Calculated properties

a-InGaZnO4 obtained at a quenching rate of 270 K ps⁻¹, In atom (with a share of the trapped electrons; neighbours O at 2.11, 2.14, 2.16 and 2.19 Å; nearest metal In at 2.85 Å; 4.11 Å from the defect) at interstitial H (charge -1; as a hydroxyl; nearest metals Ga at 2.2 Å, In at 2.6 Å, In at 2.6 Å, Zn at 2.9 Å and In at 3.4 Å); LAK on r2SCAN geometries (remark: such values missed their lab check, which had only other elements; a learned potential made the glass; it may ionize in a larger cell; metals trap two of the electrons, and in HSE06 such forms are almost never as stable as charge +1); ¹¹⁵In NQCC (C_Q) 176 MHz; quadrupolar asymmetry 0.31
amorphous In-Ga oxide (In:Ga = 3:1), In atom (with a share of the trapped electrons; neighbours O at 2.12, 2.13, 2.27, 2.48 and 2.52 Å; nearest metal In at 2.98 Å; 3.8 Å from the defect) at interstitial H (charge -1; as a hydroxyl; nearest metals In at 2.6 Å, In at 2.8 Å, In at 2.8 Å, In at 2.9 Å and Ga at 3.0 Å); LAK on r2SCAN geometries (remark: such values missed their lab check, which had only other elements; a learned potential made the glass; the structure isn't a minimum in HSE06; it may ionize in a larger cell; metals trap two of the electrons, and in HSE06 such forms are almost never as stable as charge +1; includes a lasting rearrangement of the glass; the sign means little, as η is near 1); ¹¹⁵In NQCC (C_Q) 233 MHz; quadrupolar asymmetry 0.79
amorphous In-Ga-Zn-O (In:Ga:Zn = 4:2:3), In atom (bonded to 5 O; 3.76 Å from the defect) at an O vacancy (charge +2; the missing O was bonded to 1 Ga and 2 Zn; nearest metals Zn at 2.0 Å, Ga at 2.1 Å, Zn at 2.3 Å, In at 3.5 Å and Ga at 3.6 Å); HSE06 on r2SCAN geometries (remark: such values missed their lab check, which had only other elements; a learned potential made the glass); ¹¹⁵In NQCC (C_Q) 279 MHz
amorphous In-Ga-Zn-O (In:Ga:Zn = 2:1:1), In atom (bonded to 6 O at 2.14 to 2.40 Å), pristine, quenched model 1; r2SCAN meta-GGA (remark: such values missed their lab check, which had only other elements; a learned potential made the glass); ¹¹⁵In NQCC (C_Q) -199 MHz; quadrupolar asymmetry 0.60
amorphous In-Ga-Zn-O (In:Ga:Zn = 3:1:2), In atom (bonded to 6 O; 3.94 Å from the defect) at interstitial H (charge -1; as a hydroxyl; nearest metals Zn at 2.3 Å, Ga at 2.4 Å, Zn at 2.7 Å, In at 2.8 Å and Ga at 2.8 Å); HSE06 on r2SCAN geometries (remark: such values missed their lab check, which had only other elements; a learned potential made the glass; it may ionize in a larger cell; metals trap two of the electrons, and in HSE06 such forms are almost never as stable as charge +1; includes a lasting rearrangement of the glass); ¹¹⁵In NQCC (C_Q) -197 MHz
amorphous In-Ga-Zn oxide (In:Ga:Zn = 5:1:3), In atom (bonded to 6 O; 2.52 Å from the defect) at interstitial H (charge -1; as a hydroxyl; nearest metals In at 2.5 Å, In at 2.6 Å, In at 2.6 Å, In at 2.7 Å and Zn at 3.4 Å); r2SCAN meta-GGA (remark: such values missed their lab check, which had only other elements; a learned potential made the glass; it may ionize in a larger cell; metals trap two of the electrons, and in HSE06 such forms are almost never as stable as charge +1; includes a lasting rearrangement of the glass); ¹¹⁵In NQCC (C_Q) 99 MHz; quadrupolar asymmetry 0.71
glassy In2O3, In atom (bonded to 6 O at 2.06 to 2.37 Å), pristine, quenched model 2; r2SCAN with semicore states (remark: such values missed their lab check, which had only other elements; a learned potential made the glass); ¹¹⁵In NQCC (C_Q) 219 MHz
amorphous In-Ga-Zn-O (In:Ga:Zn = 4:1:1), In atom (bonded to 5 O; 3.24 Å from the defect) at an O vacancy holding two H (charge +2; as one H on metal and a hydroxyl; the missing O was bonded to 2 In, 1 Ga and 1 Zn; nearest metals In at 1.6 Å, Ga at 2.4 Å, In at 2.5 Å, Zn at 2.8 Å and In at 3.7 Å); LAK on r2SCAN geometries (remark: such values missed their lab check, which had only other elements; a learned potential made the glass; the sign means little, as η is near 1); ¹¹⁵In NQCC (C_Q) -211 MHz
amorphous In-Ga-Zn-O (In:Ga:Zn = 3:1:1), In atom (bonded to 6 O at 2.08 to 2.31 Å), pristine, quenched model 4; LAK on r2SCAN geometries (remark: such values missed their lab check, which had only other elements; a learned potential made the glass); ¹¹⁵In NQCC (C_Q) 199 MHz